{"compound": "A15 AuTa3", "space_group": "Pm-3n", "system": "+3% biaxial strain in the (110) plane", "method": "r²SCAN", "electronic density of states near the Fermi level (within about 0.2 eV) [states/eV per atom]": 1.267}
{"compound": "KLaNbO6Sn", "space_group": "F-43m", "system": "at 2.5 GPa", "method": "AM05", "electronic density of states near the Fermi level (within about 0.2 eV) [states/eV per atom]": 0.623}
{"compound": "Bi2FeAlO6", "space_group": "C2/m", "system": "at 4 GPa", "method": "AM05", "electronic density of states near the Fermi level (within about 0.2 eV) [states/eV per atom]": 0.297, "spin polarisation near the Fermi level [%]": -58.80}
{"compound": "HfNbO4", "space_group": "P-4m2", "method": "GGA-PBE", "electronic density of states near the Fermi level (within about 0.2 eV) [states/eV per atom]": 0.654}
{"compound": "CrMoS6", "space_group": "Fm-3m", "method": "LDA", "electronic density of states near the Fermi level (within about 0.2 eV) [states/eV per atom]": 0.886, "spin polarisation near the Fermi level [%]": 16.76, "maximum atom-resolved spin moment [Bohr magnetons]": 0.894}
{"compound": "Ge3Ni2Pd2Si", "space_group": "Pm", "system": "+1.5% uniaxial strain along [100]", "method": "AM05", "electronic density of states near the Fermi level (within about 0.2 eV) [states/eV per atom]": 0.359}
{"compound": "Co5Cu3", "space_group": "Fmm2", "system": "-1.5% biaxial strain in the (010) plane, other dimensions held", "method": "LDA", "electronic density of states near the Fermi level (within about 0.2 eV) [states/eV per atom]": 1.020, "spin polarisation near the Fermi level [%]": -63.51, "maximum atom-resolved spin moment [Bohr magnetons]": 1.446}
{"compound": "NbTa", "space_group": "P4/mmm", "method": "GGA-PBE", "electronic density of states near the Fermi level (within about 0.2 eV) [states/eV per atom]": 1.202, "Fermi-surface average of v_F [10⁵ m/s]": 5.407}
{"compound": "ZnAl2CGe", "space_group": "P3m1", "system": "at 8 GPa", "method": "GGA-PBE", "electronic density of states near the Fermi level (within about 0.2 eV) [states/eV per atom]": 0.368}
{"compound": "Hg2Th", "space_group": "P63/mmc", "method": "LAK", "electronic density of states near the Fermi level (within about 0.2 eV) [states/eV per atom]": 0.271}
{"compound": "YGe3", "space_group": "Cmcm", "system": "-2% biaxial strain in the (001) plane", "method": "r²SCAN", "electronic density of states near the Fermi level (within about 0.2 eV) [states/eV per atom]": 0.288, "strain-induced change in total energy [meV per atom]": 8.104, "mean biaxial stress (tension positive) [GPa]": -3.248}
{"compound": "RhRu7", "space_group": "Amm2", "system": "+2.4% shear strain between [001] and [100]", "method": "vdW-DF2", "electronic density of states near the Fermi level (within about 0.2 eV) [states/eV per atom]": 0.885}
{"compound": "δ-HfN", "system": "at 6 GPa", "method": "SCAN", "electronic density of states near the Fermi level (within about 0.2 eV) [states/eV per atom]": 0.284, "Fermi-surface average of v_F [10⁵ m/s]": 11.54}
{"compound": "MnS", "space_group": "Fm-3m", "observed": "ordered moment 5 μB (α, for Mn, 4.2 K)", "method": "GGA-PBE", "remark": "not the ground state", "electronic density of states near the Fermi level (within about 0.2 eV) [states/eV per atom]": 0.601, "Fermi-surface average of v_F [10⁵ m/s]": 5.754, "spin polarisation near the Fermi level [%]": -18.62, "maximum atom-resolved spin moment [Bohr magnetons]": 3.942}
{"compound": "Ca2SnSb", "space_group": "Amm2", "method": "LDA", "electronic density of states near the Fermi level (within about 0.2 eV) [states/eV per atom]": 0.550, "Fermi-surface average of v_F [10⁵ m/s]": 4.859}
{"compound": "Heusler Cu2InLu", "system": "at 5 GPa", "method": "GGA-PBE", "electronic density of states near the Fermi level (within about 0.2 eV) [states/eV per atom]": 0.334, "Fermi-surface average of v_F [10⁵ m/s]": 7.013}
{"compound": "AuBiBr6Cs2", "space_group": "P4/mmm", "system": "at 4 GPa", "method": "WC", "remark": "doubtful", "electronic density of states near the Fermi level (within about 0.2 eV) [states/eV per atom]": 0.143}
{"compound": "Cu3Al", "space_group": "P4/mmm", "system": "-1.5% uniaxial strain along [001]", "method": "r²SCAN", "electronic density of states near the Fermi level (within about 0.2 eV) [states/eV per atom]": 0.294, "Fermi-surface average of v_F [10⁵ m/s]": 10.67}
{"compound": "In3AuSn", "space_group": "Cm", "system": "-1% uniaxial strain along [010]", "method": "GGA-PBE", "electronic density of states near the Fermi level (within about 0.2 eV) [states/eV per atom]": 0.439, "strain-induced change in total energy [meV per atom]": 0.205, "applied uniaxial stress (σ > 0 for tension) [GPa]": -0.112}
{"compound": "C2TaV", "space_group": "P63mc", "system": "at 5 GPa", "method": "GGA-PBE", "electronic density of states near the Fermi level (within about 0.2 eV) [states/eV per atom]": 0.608}
{"compound": "SiTi", "space_group": "Cmmm", "system": "+1% uniaxial strain along [010]", "method": "GGA-PBEsol", "electronic density of states near the Fermi level (within about 0.2 eV) [states/eV per atom]": 0.575, "strain-induced change in total energy [meV per atom]": 0.587, "applied uniaxial stress (σ > 0 for tension) [GPa]": 1.091}
{"compound": "NiSi2Zr", "space_group": "Pmn21", "method": "LDA", "electronic density of states near the Fermi level (within about 0.2 eV) [states/eV per atom]": 0.275}
{"compound": "ScAl2P3", "space_group": "P-6m2", "method": "r²SCAN", "electronic density of states near the Fermi level (within about 0.2 eV) [states/eV per atom]": 0.138}
{"compound": "TiVO4", "space_group": "I-4m2", "system": "+2.25% shear strain between [110] and [001]", "method": "r²SCAN", "electronic density of states near the Fermi level (within about 0.2 eV) [states/eV per atom]": 0.528, "spin polarisation near the Fermi level [%]": 99.99, "maximum atom-resolved spin moment [Bohr magnetons]": 1.051}
{"compound": "ordered Hf0.8Ti0.2B", "space_group": "Immm", "method": "r²SCAN", "electronic density of states near the Fermi level (within about 0.2 eV) [states/eV per atom]": 0.536}
{"compound": "As4Ta5", "space_group": "I4/m", "method": "AM05", "electronic density of states near the Fermi level (within about 0.2 eV) [states/eV per atom]": 0.342}
{"compound": "GaGdGe", "space_group": "P-6m2", "method": "GGA-PBE", "remark": "doubtful", "electronic density of states near the Fermi level (within about 0.2 eV) [states/eV per atom]": 0.466, "spin polarisation near the Fermi level [%]": -46.21}
{"compound": "TaGe", "space_group": "P63/mmc", "method": "GGA-PBEsol", "electronic density of states near the Fermi level (within about 0.2 eV) [states/eV per atom]": 0.809, "Fermi-surface average of v_F [10⁵ m/s]": 4.221}
{"compound": "Co6FePt", "space_group": "P4/mmm", "system": "-1.5% biaxial strain in the (110) plane", "method": "revPBE", "electronic density of states near the Fermi level (within about 0.2 eV) [states/eV per atom]": 1.153, "spin polarisation near the Fermi level [%]": -61.94, "maximum atom-resolved spin moment [Bohr magnetons]": 2.486}
{"compound": "Co2CuRu", "space_group": "C2/m", "method": "LDA", "remark": "not the ground state", "electronic density of states near the Fermi level (within about 0.2 eV) [states/eV per atom]": 1.540, "Fermi-surface average of v_F [10⁵ m/s]": 2.111, "spin polarisation near the Fermi level [%]": -7.50, "maximum atom-resolved spin moment [Bohr magnetons]": 0.701}
{"compound": "MoAg", "space_group": "Cmmm", "system": "-2% uniaxial strain along [001]", "method": "rSCAN", "electronic density of states near the Fermi level (within about 0.2 eV) [states/eV per atom]": 0.721, "Fermi-surface average of v_F [10⁵ m/s]": 5.767}
{"compound": "BiP", "space_group": "F-43m", "method": "GGA-PBEsol", "electronic density of states near the Fermi level (within about 0.2 eV) [states/eV per atom]": 0.455, "structural energy difference relative to the R3m form [meV per atom]": 353.7}